Calculated properties

Nb2NiP in P21/m
functional: DFT-r2SCAN
elastic shear modulus: 118 GPa
Young's modulus: 302 GPa
negative ratio of transverse to axial strain: 0.28
crystallographic density Dx: 7.91 g/cm³
incompressibility K: 225 GPa
universal elastic anisotropy (AU): 0.22

Cs3SiF7 in P4/mbm
functional: DFT-r2SCAN
elastic shear modulus: 11.7 GPa
Young's modulus: 30.7 GPa
negative ratio of transverse to axial strain: 0.31
crystallographic density Dx: 4.42 g/cm³
incompressibility K: 27.0 GPa
universal elastic anisotropy (AU): 1.4

Co9Si4B2 in I-42m
functional: DFT-r2SCAN
elastic shear modulus: 121 GPa
Young's modulus: 310 GPa
negative ratio of transverse to axial strain: 0.28
crystallographic density Dx: 7.39 g/cm³
incompressibility K: 238 GPa
universal elastic anisotropy (AU): 0.01

Sc2Se2S in C2/m
functional: DFT-r2SCAN
elastic shear modulus: 38.5 GPa
Young's modulus: 93.6 GPa
negative ratio of transverse to axial strain: 0.22
crystallographic density Dx: 4.01 g/cm³
incompressibility K: 54.8 GPa
universal elastic anisotropy (AU): 0.12

Ti5Te4 in I4/m
functional: DFT-r2SCAN
elastic shear modulus: 28.1 GPa
Young's modulus: 68.4 GPa
negative ratio of transverse to axial strain: 0.22
crystallographic density Dx: 5.97 g/cm³
incompressibility K: 38.9 GPa
universal elastic anisotropy (AU): 1.1

Ba2Sr3Au2 in C2/m
functional: DFT-r2SCAN
elastic shear modulus: 9.6 GPa
Young's modulus: 24.1 GPa
negative ratio of transverse to axial strain: 0.26
crystallographic density Dx: 5.20 g/cm³
incompressibility K: 16.4 GPa
universal elastic anisotropy (AU): 0.45

MnInAlS4 in I-4
functional: DFT-r2SCAN
elastic shear modulus: 20.5 GPa
Young's modulus: 52.3 GPa
negative ratio of transverse to axial strain: 0.28
crystallographic density Dx: 3.32 g/cm³
incompressibility K: 39.1 GPa
universal elastic anisotropy (AU): 1.1

TiIrGe in Pnma
functional: DFT-r2SCAN
elastic shear modulus: 81.8 GPa
Young's modulus: 217 GPa
negative ratio of transverse to axial strain: 0.32
crystallographic density Dx: 11.4 g/cm³
incompressibility K: 202 GPa
universal elastic anisotropy (AU): 0.13

Na2SiAs2 in Ibam
functional: DFT-r2SCAN
elastic shear modulus: 11.5 GPa
Young's modulus: 30.6 GPa
negative ratio of transverse to axial strain: 0.33
crystallographic density Dx: 3.11 g/cm³
incompressibility K: 29.8 GPa
universal elastic anisotropy (AU): 2.6

Ba2ZrO4 in Pbam
functional: DFT-r2SCAN
elastic shear modulus: 44.2 GPa
Young's modulus: 116 GPa
negative ratio of transverse to axial strain: 0.32
crystallographic density Dx: 6.00 g/cm³
incompressibility K: 105 GPa
universal elastic anisotropy (AU): 0.91

Bi2Cu2Al2S3Cl8 in P63/m
functional: r2SCAN+rVV10
elastic shear modulus: 12.7 GPa
Young's modulus: 33.0 GPa
negative ratio of transverse to axial strain: 0.30
crystallographic density Dx: 3.86 g/cm³
incompressibility K: 23.8 GPa
universal elastic anisotropy (AU): 1.5

La2YAs3 in I4/mmm
functional: r2SCAN+rVV10
elastic shear modulus: 47.8 GPa
Young's modulus: 118 GPa
negative ratio of transverse to axial strain: 0.24
crystallographic density Dx: 5.87 g/cm³
incompressibility K: 74.4 GPa
universal elastic anisotropy (AU): 0.69